When In₂AsAlN₄ (space group #6) is calculated with TPSS (remark: doubtful: this method may have relaxed the cell to another structure than the given one), the directionally averaged hole effective mass (harmonic mean) is 0.590 m_e.

When HfTi3Si2Ge2 (space group Pm) is calculated with DFT (r2SCAN), the average volume per atom is 16.0 A^3/atom.

When TlNbSi₂ (space group #186) is calculated with DFT (PBEsol), the D(E) averaged from about 0.2 eV below to about 0.2 eV above EF is 0.599 states/eV per atom.

When PtCu₃ (space group #221) is calculated with rVV10, the average volume per atom is 13.3 A^3/atom.

We ran DFT (PBEsol) on Ru₂FeSi (space group #225) and found that its lowest zone-center optical phonon frequency (negative if imaginary) is 225.6 cm⁻¹.

When LaPbAlTiO₆ (space group #129) is calculated with SCAN, the electron band mass is 0.65 m_e.

When ZrNbF₆ (space group #225) (-1.5% biaxial strain in the (001) plane) is calculated with PW91, the D(E) averaged from about 0.2 eV below to about 0.2 eV above EF is 0.948 states/eV per atom.

We ran DFT (PBE) on Zr₅AgSb₃ (space group #193) and found that its average volume per atom is 21.6 A^3/atom.